{"formula": "Ru(0001), with a quarter layer of O in hcp hollows (2×2)", "case": "band of the C-H stretch of CH3 bonded to N (the highest in wavenumber of 3 such; 3 modes per cell) at the reacting site after the step Ti(NMe2)4 → Ti(NMe2)3* + NMe2*, 1.0 nm² cell", "xc": "r2SCAN+rVV10", "remark": "such values missed their lab check in r2SCAN+rVV10; the product may have lower forms", "harmonic wavenumber of the band's lowest mode [cm-1]": 2977, "harmonic wavenumber of the band's highest mode [cm-1]": 2997}
{"formula": "otherwise H-terminated Si(110)", "case": "band of the bend of SiH bonded to Ge and two Si (4 modes per cell) at the reacting site after the step Si2H6(g) → Si2H5* + H* (at two bonded surface atoms (bare Si and bare Ge)), slab model with a cell area of 1.3 nm²", "xc": "r2SCAN+rVV10", "remark": "the product may have lower forms", "harmonic wavenumber of the band's lowest mode [cm-1]": 625, "harmonic wavenumber of the band's highest mode [cm-1]": 636}
{"formula": "clean Ge(001)-2×1", "case": "band of the bend of GeH bonded to three Ge (2 modes per cell) at the reacting site after the step PH3(g) → PH2* + H* (at the two atoms of one dimer (bare Ge and bare Ge)), 2.6 nm² cell", "xc": "r2SCAN+rVV10", "remark": "the product may have lower forms", "harmonic wavenumber of the band's lowest mode [cm-1]": 544, "harmonic wavenumber of the band's highest mode [cm-1]": 571}
{"formula": "Au(111) with no preadsorbed species", "case": "band of the rock of CH3 bonded to Si (the highest in wavenumber of 3 such; 3 modes per cell) at the reacting site after the step SiMe3(NMe2) → SiMe3* + NMe2*, slab model with a cell area of 1.2 nm²", "xc": "r2SCAN+rVV10", "remark": "such values missed their lab check in r2SCAN+rVV10; the real surface's full reconstruction is left out; the product may have lower forms", "harmonic wavenumber of the band's lowest mode [cm-1]": 823, "harmonic wavenumber of the band's highest mode [cm-1]": 849}
{"formula": "α-cristobalite SiO2(101) with 4.9 single silanols per nm²", "case": "band of the Si-O stretch of OH bonded to Si (mixed with the bend of OH bonded to Si; motion of the slab's own bonds; 9 modes per cell) at the reacting site before the step O-H* + Hf(OiPr)4 → O-Hf(OiPr)3* + iPrOH, 1.6 nm² cell", "xc": "r2SCAN+rVV10", "remark": "such values missed their lab check in r2SCAN+rVV10", "harmonic wavenumber of the band's lowest mode [cm-1]": 889, "harmonic wavenumber of the band's highest mode [cm-1]": 957, "harmonic wavenumber (as seen by a field normal to the surface) [cm-1]": 931, "harmonic wavenumber (as seen by a field parallel to the surface) [cm-1]": 912}
{"formula": "(1-102)-oriented α-Al₂O₃ with a hydroxylated surface (4.1 terminal and 4.1 bridging OH sites/nm²)", "case": "band of the bend of OH bonded to three Al (the lower in wavenumber of 2 such; 3 modes per cell) at the reacting site before the step O-H* + SiMe3(NMe2) → O-SiMe3* + HNMe2, slab model with a cell area of 1.2 nm²", "xc": "r2SCAN+rVV10", "remark": "such values missed their lab check in r2SCAN+rVV10", "harmonic wavenumber of the band's lowest mode [cm-1]": 1106, "harmonic wavenumber of the band's highest mode [cm-1]": 1110}